When BeRh2O4 (Pnma) (ion: Cu, by: interstitial, directions: 1) is calculated with HSE06 (on a learned potential's structures, which DFT didn't relax again where its forces were small, with any size correction from that potential's own relaxations, and in HSE06's lattice), the HSE06 diffusion barrier for interstitial copper along the most favourable path is 1.73 eV.
When majindeite (Mg2Mo3O8) (ion: Cu, by: interstitial, directions: 1) is calculated with HSE06 (on a learned potential's structures, which DFT didn't relax again where its forces were small, with any size correction from that potential's own relaxations, and in HSE06's lattice) (remark: here with no correction for the supercell's size), the HSE06 diffusion barrier for interstitial copper along the most favourable path is 0.61 eV.
When ScVO3 (R-3, No. 148) (ion: Cu, by: interstitial, directions: 1) is calculated with HSE06 (on a learned potential's structures, which DFT didn't relax again where its forces were small, with any size correction from that potential's own relaxations, and in HSE06's lattice), the HSE06 diffusion barrier for interstitial copper along the most favourable path is 1.16 eV.
We ran HSE06 (on a learned potential's structures, which DFT didn't relax again where its forces were small, with any size correction from that potential's own relaxations, and in HSE06's lattice) on CaRh2O4 (Pnma, No. 62) (ion: Cu, by: interstitial, directions: 1) and found that its HSE06 diffusion barrier for interstitial copper along the most favourable path is 0.41 eV.